r2SCAN+rVV10 gives intermetallic Ba<sub>3</sub>RhBi [Pm-3m] a volume of 38.5 Å³ per atom.
r2SCAN predicts that intermetallic La<sub>12</sub>MgIn<sub>3</sub> [P4/mmm] has a volume of 33.0 Å³ per atom.
r2SCAN+U predicts that CdCoFeF<sub>6</sub> (cadmium cobalt iron fluoride) [P4<sub>2</sub>nm] has a volume of 13.0 Å³ per atom.
r2SCAN predicts that intermetallic Ni<sub>2</sub>PdPt<sub>6</sub> [C2/m] has a volume of 14.5 Å³ per atom.